DFT results

Ge (Fd-3m) substitutionally doped with 1.4×10²¹ cm⁻³ In (3.12 at.%), periodic dopants in the neutral charge state, undoped r2SCAN lattice vectors, spin-orbit effects omitted, bottom of the conduction band taken at L / HSE06 on r2SCAN geometries (remark: not checked against measurements) / hole–dopant scattering potential (rms matrix element × cell volume) for states 0.78 Å⁻¹ apart and 0.40 eV from the band edge: 120 eV Å³
bulk InP (F-43m) in which 3.12% of the indium sites are occupied by cadmium (impurity density 6.1×10²⁰ cm⁻³), periodic dopant array, charge state q = 0, cell fixed to the undoped r2SCAN+rVV10 lattice, no SOC / TASK on r2SCAN geometries (remark: not checked against measurements) / hole–dopant scattering potential (rms matrix element × cell volume) for states 0.53 Å⁻¹ apart and 0.23 eV from the band edge: 58 eV Å³
2H-WS2:V (P63/mmc, [V] = 7.7×10²⁰ cm⁻³, 4.17% of W sites), layered bulk, periodic dopants (q = 0), undoped r2SCAN+rVV10 cell, w/o SOC / LAK on r2SCAN+rVV10 geometries (remark: not checked against measurements) / hole–dopant scattering potential (rms matrix element × cell volume) for states 0.66 Å⁻¹ apart and 0.67 eV from the band edge: 83 eV Å³
SiC (polytype 3C, space group F-43m, dopant Al, Si-site dopant occupancy 3.12%, concentration 1.5×10²¹ cm⁻³), neutral dopants arranged periodically, fixed undoped r2SCAN cell, without spin-orbit interaction / r²SCAN (remark: not checked against measurements) / hole–dopant scattering potential (rms matrix element × cell volume) for states 0.72 Å⁻¹ apart and 0.16 eV from the band edge: 30 eV Å³